| Formula | Method | Density [g/cm^3] | ΔE vs. competing phases [meV/atom] | Cohesion energy [eV/atom] | DOS at E$_{F}$ [per eV per atom] |
|---|---|---|---|---|---|
| 6H-perovskite Ba$_{3}$MgIr$_{2}$O$_{9}$ | DFT-r2SCAN | 7.77 | 1 | 5.31 | 0.30 |